Cd2Al3GaS8 (C2) (+4.5% biaxial strain in the (010) plane, other dimensions held) was studied in PET-OMAD-S (machine-learned potential), where its E(ε) − E(0) equals 21.79 meV per atom and its mean biaxial stress (tension positive) equals 3.175 GPa. Ag2AlGaSe4 (I-4) was studied in r2SCAN, where its ΔE$_f$ equals -0.64 eV/atom. Within BKS (force field), high quartz (SiO$_2$) is found to have a total energy with respect to the C2/c structure of 58.44 meV per atom. Au4Al5Ga3 (P-42m) (P-42m order with 58% unlike pairs) was studied in PBEsol, where its average DOS within approximately ±0.4 eV of the Fermi level equals 0.331 states/eV per atom. Within PBE+D3(BJ), CuSnO$_2$ (No. 99) is found to have a crystallographic density D$_x$ of 5.803 g/cm^3, a nearest-neighbor distance averaged over all atoms of 2.031 Å, a lattice parameter a of 3.846 Å, a lattice parameter c of 4.146 Å and a ⟨d⟩ from the Cu site to its 4 NNs of 1.954 Å. Ni$_3$Ru$_3$P$_4$ (No. 25) (ε_[001] = +1.6%, uniaxial) was studied in PBE, where its average DOS within approximately ±0.2 eV of the Fermi level equals 0.555 states/eV per atom, its E(ε) − E(0) equals 1.973 meV per atom and its uniaxial stress (tension positive) equals 0.012 GPa. spinel In$_2$CdO$_4$ (No. 227) (biaxially strained by +1.6% in the (001) plane) was studied in PBE, where its crystallographic density D$_x$ equals 6.567 g/cm^3, its nearest-neighbor distance averaged over all atoms equals 2.210 Å, its shortest In nearest-neighbour distance equals 2.204 Å, its longest In–neighbour distance in the first coordination sphere equals 2.234 Å and its strain component in the direction normal to (001) equals -2.089 %. When unstrained In2CdO4 (spinel, Fd-3m) is measured, the density is 6.92 g/cm³ (powder). anti-Ruddlesden–Popper Bi$_2$Ca$_4$O was studied in PBE+D3(BJ), where its average volume per atom equals 26.3 Å^3/atom.